First-principles data

When InGa5Al2N2P6 (No. 8) is calculated with r2SCAN, the mean distance from Ga to its nearest neighbour is 2.124 Å and the mean distance from In to its nearest neighbour is 2.453 Å.
We ran r2SCAN on Al2Ga4NP3As2 (No. 6) and found that its mean distance from Ga to its nearest neighbour is 2.221 Å and its mean distance from Al to its nearest neighbour is 2.115 Å.